At the HSE06 at r2SCAN's lattice level, C on O's site next to La on Zr's site in monoclinic ZrO2 in P21/c (charge 0, at a 4-fold site of O, C1 symmetry) shows a d(C–O) at the defect of 1.382 Å.